Computed values

ScIn₃O₆ in #164 was studied in MACE-MPA-0 (machine-learned potential), where its ΔEf equals -2.11 eV atom⁻¹.

Within DFT-PBE, BaCo2CN in Fmmm (+1.5% biaxial strain in the (001) plane) is found to have an electronic density of states near the Fermi level (within about 0.2 eV) of 0.570 states/eV per atom, an energy relative to the unstrained structure of 9.499 meV atom⁻¹ and a mean biaxial stress (tension positive) of 5.669 GPa.